Simulation summary

Compound & Space group & Case & Functional & Cell volume per atom [Å3/atom] \\
\hline
ordered Sn$_{0.25}$Ge$_{0.25}$Si$_{0.5}$O$_2$ & Immm & - & rigid-ion Morse (force field) & 9.5 \\
Te$_5$Se$_7$ & P1 & under biaxial strain of +2% in the (001) plane & r2SCAN+D3(BJ) & 30.3 \\